Calculated properties

When Mg4SiTe6 (space group Cc, no. 9) is calculated with r2SCAN+rVV10, the mean atomic volume is 32 Å^3/atom.
We ran r2SCAN on CoZnSb (space group Pnma) and found that its mean atomic volume is 17 Å^3/atom.